Computed values

Q: What does binary-encounter-Bethe (BEB) theory on G0W0 levels//ωB97X-D3(BJ) give for gaseous GeCl2(OH) (name: dichloro(hydroxo)germanium) (remark: not checked against measurements)?
A: The electron-impact ionization rate coefficient (Maxwellian electrons, kT = 2 eV) is 2.2e-16 m³/s, the electron-impact ionization rate coefficient (Maxwellian electrons, kT = 3 eV) is 2.1e-15 m³/s, the electron-impact ionization rate coefficient (Maxwellian electrons, kT = 5 eV) is 1.5e-14 m³/s and the electron-impact ionization rate coefficient (Maxwellian electrons, kT = 10 eV) is 8.1e-14 m³/s.

Q: What does binary-encounter-Bethe (BEB) theory on G0W0 levels//ωB97X-D3(BJ) give for gaseous cyclopentanone (remark: not checked against measurements)?
A: The electron-impact ionization rate coefficient (Maxwellian electrons, kT = 2 eV) is 2.1e-16 m³/s, the electron-impact ionization rate coefficient (Maxwellian electrons, kT = 3 eV) is 2e-15 m³/s, the electron-impact ionization rate coefficient (Maxwellian electrons, kT = 5 eV) is 1.5e-14 m³/s and the electron-impact ionization rate coefficient (Maxwellian electrons, kT = 10 eV) is 8.7e-14 m³/s.

Task: estimate the binary-encounter-Bethe (BEB) theory on G0W0 levels//ωB97X-D3(BJ) result for gaseous Cu(nacnac)(PF3) (name: (N,N'-dimethyl-2,4-pentanediiminato)(trifluorophosphine)copper) (remark: not checked against measurements).
Answer: electron-impact ionization rate coefficient (Maxwellian electrons, kT = 2 eV) 1.3e-15 m³/s, electron-impact ionization rate coefficient (Maxwellian electrons, kT = 3 eV) 7.8e-15 m³/s, electron-impact ionization rate coefficient (Maxwellian electrons, kT = 5 eV) 4.3e-14 m³/s and electron-impact ionization rate coefficient (Maxwellian electrons, kT = 10 eV) 2.1e-13 m³/s

Q: What does binary-encounter-Bethe (BEB) theory on Hartree-Fock orbitals with an ωB97M-V threshold give for gaseous WBr5 (name: tungsten pentabromide) (remark: not checked against measurements; its ionization threshold is unsure)?
A: The electron-impact ionization rate coefficient (Maxwellian electrons, kT = 2 eV) is 6.2e-16 m³/s and the electron-impact ionization rate coefficient (Maxwellian electrons, kT = 3 eV) is 5.3e-15 m³/s.